DFT results

With r²SCAN, we obtain for a Cu atom occupying an Al lattice site (site 2 of 2) in monoclinic SrAl₄O₇ (strontium dialuminate) [C2/c] (sublattice concentration 1/16) a substitution energy of 8.1 eV.

Calculations on MgHgZn2Te2Se2 [P1] with PET-MAD-S 1.6+D3(BJ) (machine-learned potential) yield a shear modulus (Hill average) of 20.21 GPa, a Young's modulus (Hill average) of 53.32 GPa, a highest zone-centre vibration of the computed cell of 290.6 cm⁻¹, an energy of mixing from MgHgZn2Te4 and MgHgZn2Se4 in the I-4 structure of 9.437 meV/atom, a Poisson's ratio (Hill average) of 0.319 and a longitudinal speed of sound in a polycrystal of 3.628 km/s.

With AM05, we obtain for Sr2Ru3O8 [C2/m] a net moment of 0.1 μB/atom.

With r²SCAN+rVV10, we obtain for CoSBr [C2/m] a lattice constant a of 12.92 Å, a lattice constant b of 3.330 Å, a lattice constant c of 5.982 Å, a density of 4.911 g/cm³, a mean distance to the nearest neighbour of 2.281 Å and a β of the conventional cell of 116.1 °.

With GGA-PBEsol, we obtain for monoclinic ordered Al₁.₅Ga₂.₅C₃ [Pm] (remark: doubtful: two programs disagree under PBEsol) a volume of 12 Å³/atom.

With MACE-MPA-0 (machine-learned potential), we obtain for trigonal BaFeTeO₆ [P312] (remark: without LO-TO splitting) a top optical phonon of 607 cm-1.

With r²SCAN, we obtain for a neutral Al vacancy (4-fold site) in hexagonal ScNi₂Al₃ [P6₃/mmc] (48-atom supercell, referenced to the pure elements) a defect formation energy of 1.9 eV.

With r²SCAN+D3(BJ)-ATM, we obtain for the (100) face of orthorhombic ScIn₃GaN₅ [Imm2] (t_film = 3.4 Å) (remark: doubtful: the cells may differ in a second way, such as a distortion that only some of them made, so their differences needn't come from the stated change) an electron affinity of 3.7 eV.

Calculations on the (10-10) face of trigonal LaVN₂ [P3₁21] (t_film = 16.0 Å) with HSE yield a net moment of 0.3 μB/atom.

With HSE, we obtain for orthorhombic Ti₂Sn [Cmcm] a density of states within about 0.2 eV of the Fermi level of 0.804 states/eV per atom.

Calculations on an Al atom occupying a Ga lattice site in pyroxene-type BiGaO₃ (Al doping level: 25%) with HSE yield a lattice constant a of 5.417 Å, a lattice constant b of 5.099 Å, a lattice constant c of 10.04 Å, a mean distance from the doped site to its 4 nearest neighbours of 1.786 Å and a change in volume per atom of -1.143 %.

Calculations on a Hg atom occupying a Ga lattice site (site 2 of 3) in monoclinic ScFe₆Ga₆ [C2/m] (sublattice concentration 1/12) with GGA-PBEsol (remark: doubtful: it relaxed to a cell whose proportions differ from the given one's by over 8%) yield a density of states within about 0.4 eV of the Fermi level of 0.554 states/eV per atom, a spin polarisation near the Fermi level of -23.20 %, a net spin moment of the cell of 21.58 μB and a largest spin moment on one atom of 1.971 μB.

Calculations on a Sn atom occupying an In lattice site (site 1 of 4) in monoclinic In₄GaAlSb₆ [C2] (sublattice concentration 1/12) with HISS yield a density of states within about 0.4 eV of the Fermi level of 0.342 states/eV per atom.

Calculations on a neutral K vacancy (site 1 of 2) in monoclinic K₂PbHfSe₄ [P2/m] (32-atom supercell, referenced to the pure elements) with r²SCAN+rVV10 yield a defect formation energy of 2.6 eV.

Calculations on monoclinic AgSbSe₃ [C2/m] with GGA-PBEsol yield an elastic Debye temperature of 146.9 K.

With r²SCAN, we obtain for the (100) face of orthorhombic CoNi₅ [Cmmm] (t_film = 10.4 Å) a net moment of 0.9 μB/atom.